stannite-type Cu$_{2}$FeSnSe$_{4}$, under biaxial strain of +1% in the (001) plane by r2SCAN meta-GGA → D(E) averaged from about 0.4 eV below to about 0.4 eV above E$_{F}$ 0.253 states/eV per atom, largest local spin magnetic moment μ$_{spin}$ 3.187 μB
C5 W6 (C2/m, no. 12), uniaxial strain ∥ [100]: +1.5%, transverse dimensions constant by DFT-LDA → D(E) averaged from about 0.4 eV below to about 0.4 eV above E$_{F}$ 0.347 states/eV per atom, uniaxial stress σ (positive in tension) 9.849 GPa